WI4Br2 (C2/m, No. 12) was studied in rev-vdW-DF2, where its crystallographic density Dx equals 5.98 g/cm³, its decomposition energy ΔEd (compound minus competing phases) equals 4 meV atom⁻¹ and its electronic density of states at the Fermi level N(EF) equals 0.05 per eV per atom.
AgGa (Pmma) was studied in DFT-r2SCAN, where its crystallographic density Dx equals 8.61 g/cm³, its decomposition energy ΔEd (compound minus competing phases) equals 71 meV atom⁻¹, its atomization energy per atom equals 2.79 eV/atom and its electronic density of states at the Fermi level N(EF) equals 0.28 per eV per atom.
Ca2SnSe4 (Cmmm) was studied in r²SCAN+rVV10, where its crystallographic density Dx equals 4.33 g/cm³, its decomposition energy ΔEd (compound minus competing phases) equals 51 meV atom⁻¹ and its atomization energy per atom equals 4.15 eV/atom.
Within DFT-r2SCAN, LuCuO2 (R-3m, No. 166) is found to have a crystallographic density Dx of 7.76 g/cm³, a decomposition energy ΔEd (compound minus competing phases) of 31 meV atom⁻¹ and an atomization energy per atom of 6.05 eV/atom.
Within DFT-PBEsol, LiGa2Al (P4/mmm, No. 123) is found to have a crystallographic density Dx of 4.60 g/cm³ and an electronic density of states at the Fermi level N(EF) of 0.31 per eV per atom.
AuScS2 (R-3m) was studied in DFT-r2SCAN, where its crystallographic density Dx equals 5.59 g/cm³, its decomposition energy ΔEd (compound minus competing phases) equals 24 meV atom⁻¹ and its atomization energy per atom equals 4.73 eV/atom.
Sr2Ru2Ge (Immm, No. 71) was studied in DFT-r2SCAN, where its crystallographic density Dx equals 6.53 g/cm³, its decomposition energy ΔEd (compound minus competing phases) equals 278 meV atom⁻¹, its atomization energy per atom equals 4.12 eV/atom and its electronic density of states at the Fermi level N(EF) equals 0.48 per eV per atom.
Sm2Ti2O7 (P21, No. 4) was studied in DFT-r2SCAN, where its crystallographic density Dx equals 6.34 g/cm³ and its decomposition energy ΔEd (compound minus competing phases) equals -26 meV atom⁻¹.